Simulation summary

amorphous In-Ga-Zn-O (In:Ga:Zn = 2:3:1), Ga atom (bonded to 4 O and 1 H; to 4 O without the defect; 1.94 Å from the defect) at an O vacancy with one H 2.6 Å away (charge -1; as H on metal; the missing O was bonded to 3 In; the metals nearest to the vacant site are In at 1.5 Å, In at 2.0 Å, In at 2.3 Å, Ga at 3.1 Å and Zn at 3.2 Å) | LAK on r2SCAN geometries (remark: such values missed their lab check; a learned potential made the glass; metals trap two of the electrons, and in HSE06 such forms are almost never as stable as charge +1) | ⁷¹Ga quadrupole coupling constant (C_Q) -19.3 MHz
Al replacing Si at the (101) twin boundary of C54-type TiSi<sub>2</sub>, 1.24 solute atoms per nm², with a the shortest axis and c the longest | r2SCAN (remark: not checked against measurements) | minimum E<sub>seg</sub> with respect to an equivalent bulk TiSi<sub>2</sub> site (negative if bound) -0.29 eV
Rh in Fm-3m, No. 225, decohesion at a (111) layer of interstitial carbon atoms, C coverage 4.0 atoms nm⁻² or 1 per 4 primitive 1×1 cells, no net cell charge, cleavage through a 2.19 Å interlayer gap | r2SCAN (remark: r2SCAN probably overstates the clean faces' magnetism) | largest magnetic moment on any atom after rigid separation by 1.4 Å 0.48 μB | largest magnetic moment on any atom after rigid separation by 2.2 Å 0.53 μB | maximum local magnetic moment at large rigid separation 0.57 μB
diffusion of the interstitial H along the Σ3 (111)[1-10] symmetric tilt grain boundary in rock-salt TiN | PBEsol (remark: not checked against measurements) | migration barrier along [1-10] 1.38 eV | migration barrier along [11-2] 1.38 eV | lowest-direction migration energy relative to bulk 1.06 eV | migration barrier in the easiest direction minus the bulk's, plus the segregation energy -0.21 eV
β-Si<sub>3</sub>N<sub>4</sub>, C substituting for Si neighboring Ti substituting for Si, charge -1, spin 1/2, about Cs symmetry, nucleus: Si with 4 N at 1.71 to 1.73 Å, 3.15 Å from the atom with the most spin | DD-PBE0 on HSE06 geometries | site spin magnetisation (Voronoi-cell integration) 0.004 electrons
RuO<sub>2</sub> in P4<sub>2</sub>/mnm, No. 136, C at an interstitial site, lowest-energy site, C coordinated by 4 O | r2SCAN (remark: run without spin, though r2SCAN would give the crystal moments) | partial charge on carbon from Bader analysis 2.08 e | C Bader volume 2.4 Å³
rhombohedral LaAlO<sub>3</sub>, F substituting for O neighboring a La monovacancy, lowest-energy structure taken separately for each charge | DD-r2SCAN (remark: rough, as the host's stress is far from linear; not checked against measurements) | relaxation volume in charge state -1 with the Fermi level at the valence band maximum -0.1 Å³ | relaxation volume of the defect with charge -1, electron chemical potential at the CBM 1.2 Å³
amorphous HfO2 with 6.7 OH per nm², surface Hf atom (bonded to 6 O, and to N of the adsorbate; 3.2 Å below the adsorbate-free surface's top heavy atom) beside intact adsorbed HNEt2, coverage 0.84 per nm² | r2SCAN+rVV10 (remark: one small patch, and a learned potential made the glass) | shortest Hf–O bond 2.03 Å | length of the longest hafnium–oxygen bond 2.27 Å | Hf–N(ads) bond length 2.47 Å
a-SiO<sub>2</sub> slab carrying 1.4 free OH per nm² of surface, etch step (*O)SiF3 + HF(g) + H2O(g) → *OH + H2O(g) + SiF4(g) (HF breaking the last Si-O back bond, with H2O as the proton's relay; once the site has reacted with 2 HF), scission of the 1.59 Å bond at the Si with starting bonds Si-F 1.56, 1.57, 1.58 Å and Si-O 1.59 Å, in-plane cell area 1.45 nm² | HSE06-D3(BJ)//r2SCAN+rVV10 with a CCSD(T) cluster correction (remark: not checked against measurements; one patch of a glass that a learned potential made; one site of one small amorphous model; the surface is metastable, as it has a lower form) | E<sub>coads</sub> (both molecules before reaction, negative when bound) -1.13 eV | ΔE<sub>rxn</sub> with reactants and products at infinite separation 0.05 eV | relative energy of the adsorbed product state (separated reactants = 0) -1.04 eV | energy required to desorb both gaseous products 1.08 eV
Si–N bond cleavage in SiF<sub>3</sub>-NHCH<sub>3</sub> (a cluster model of SiCN) by HF<sub>2</sub>⁻ in aqueous solution, microsolvated by 3 extra waters, 1 mol/L etchant, associative route | r2SCAN-D4/SMD//B3LYP-D4 (remark: this method missed its lab check; ωB97M-V's Si-N barriers are far below those from measured etch rates) | Gibbs free energy of activation ΔG‡ at 25 °C for the greatest climb from the reactants or any previously reached minimum 57.2 kJ mol⁻¹ | log10 of the Eyring rate constant per bond (s⁻¹) at 25 °C and 1 M etchant 2.8
bare α-Al2O3(0001), I atom (bonded to Ti) of intact adsorbed TiI4, coverage 0.73 per nm² | PBEsol ΔSCF on r2SCAN+rVV10 geometries (remark: not checked against measurements; partly dissociated, with a bond stretched by over 18%; at best metastable, as a reacted form is lower; less sure, as electrons probably drifted into a level that the hole pulls down) | core-level I 3d5/2 binding-energy shift (relative to I bonded to Ti in gaseous titanium tetraiodide) -2.05 eV
the reaction MoF6* → MoF5* + F* on Mo(321) precovered with 7.2 CO per nm², 1.11 nm² cell | rev-vdW-DF2 (remark: this method missed its lab check on clean surfaces' barriers; the layer rearranges into a higher form than its reference, and a lower one may exist) | apparent activation barrier, referenced to the gas-phase reactant -1.66 eV